Simulation summary

CCSD(T)//ωB97X-D3(BJ) gives the gas-phase dissociative ionization e⁻ + InMe2(iBu) → InMe2⁺ + iBu + 2 e⁻ (remark: not checked against measurements) a 0 K thermochemical threshold energy of 8.49 eV.